Calculated properties

Q: What does HSE06-D3(BJ)//r2SCAN+rVV10 give for the reaction O-SiHCl2* + NH3 → O-SiCl2(NH2)* + H2 (co-reactant's ligand exchange; following O-H* + SiHCl3 → O-SiHCl2* + HCl; the grafted Si is bonded to one O of the surface) on α-cristobalite SiO2(101) with 4.9 single silanols per nm² (1.63 nm² cell) (remark: r2SCAN+rVV10 missed its lab check on barriers)?
A: The energy barrier relative to the adsorbed reactants is 1.50 eV, the transition-state energy relative to the separated reactants is 0.78 eV and the reverse activation barrier E_a,r with respect to the adsorbed products is 1.57 eV.